CsK2Yb(PO4)2 in P-3m1 | r2SCAN and HSE06 | total (electronic + ionic) dielectric constant 8.4
monoclinic Cs<sub>2</sub>Na<sub>2</sub>IrO<sub>4</sub> in C2/m | r2SCAN and HSE06 | total (electronic + ionic) dielectric constant 9.7
orthorhombic CaTi<sub>2</sub>SnO<sub>6</sub> in Amm2 | DFT (r2SCAN) | total (electronic + ionic) dielectric constant 18.9
tetragonal HgBeSe<sub>2</sub> in P-4m2 | DFT (r2SCAN) | total (electronic + ionic) dielectric constant 17.2
rutile FeF<sub>2</sub> | r2SCAN+U and HSE06 | total (electronic + ionic) dielectric constant 6.6
SrPd2S4 in P21/m | DFT (r2SCAN) | total (electronic + ionic) dielectric constant 18.0
monoclinic CoW<sub>2</sub>Cl<sub>10</sub> in Cc | r2SCAN+U+rVV10 and HSE06 | total (electronic + ionic) dielectric constant 7.4
monoclinic PtGeS<sub>4</sub> in C2/m | r2SCAN and r2SCAN+rVV10 | total (electronic + ionic) dielectric constant 13.7
orthorhombic Mg<sub>3</sub>Ta<sub>2</sub>O<sub>8</sub> in Cmce | DFT (r2SCAN) | total (electronic + ionic) dielectric constant 7.8
rhombohedral KGdS<sub>2</sub> in R-3m | r2SCAN+rVV10 and HSE06 | total (electronic + ionic) dielectric constant 11.1
tetragonal GeS<sub>2</sub> in I-42d | DFT (r2SCAN) | total (electronic + ionic) dielectric constant 8.0
orthorhombic Ba<sub>3</sub>AlAs<sub>3</sub> in Cmce | r2SCAN and r2SCAN+rVV10 | total (electronic + ionic) dielectric constant 19.0
triclinic C<sub>6</sub>H<sub>12</sub>CaO<sub>14</sub>P<sub>2</sub> in P-1 | r2SCAN and r2SCAN+rVV10 | total (electronic + ionic) dielectric constant 4.8
LiTiSi<sub>2</sub>O<sub>6</sub> pyroxene | r2SCAN+U and HSE06 | total (electronic + ionic) dielectric constant 12.1
orthorhombic RbV(HPO<sub>3</sub>)<sub>2</sub> in Cmc2<sub>1</sub> | r2SCAN+U and HSE06 | total (electronic + ionic) dielectric constant 6.3
scheelite-type NaReO<sub>4</sub> | DFT (r2SCAN) | total (electronic + ionic) dielectric constant 7.1